Simulation summary

Zr4TiNbN6 in P3m1, neutral N vacancy (site 5 of 6), 48-atom cell, from the pure elements by r2SCAN => E_form 2.43 eV
Cd2Sn2AsSb3 in C2, #5, neutral He interstitial, 32-site supercell, all Δμ = 0 relative to the elemental phases by SCAN (remark: doubtful: it includes the strain energy of another functional's geometry) => E_form 0.41 eV
RbAg3Te2 in P-3m1, #164, neutral Ag vacancy, 36-site supercell, all Δμ = 0 relative to the elemental phases by HSE06 => E_form 1.15 eV
Ti5GaSb2 in I4/mcm, neutral Sb vacancy, 32-atom cell, from the pure elements by PET-OMat-S (machine-learned potential) => E_form 3.59 eV
In3Sn in P4/mmm, neutral In vacancy (site 1 of 2), 32-atom cell, In-rich by HSE06 (remark: doubtful: it includes the strain energy of another functional's geometry) => E_form 0.36 eV
La8AsSe4S3 in R-3m, #166, neutral La vacancy (next to 1 As, 2 S and 3 Se), 32-site supercell, all Δμ = 0 relative to the elemental phases by PBEsol => E_form 3.00 eV
Hf2NiAl3 in P6_3/mmc, #194, neutral Ni vacancy, 36-site supercell, all Δμ = 0 relative to the elemental phases by r2SCAN => E_form 2.86 eV
MgZnIn4O8 in R3m, #160, neutral O vacancy (next to 2 In, 1 Mg and 1 Zn), 28-site supercell, all Δμ = 0 relative to the elemental phases by HSE06 => E_form 4.32 eV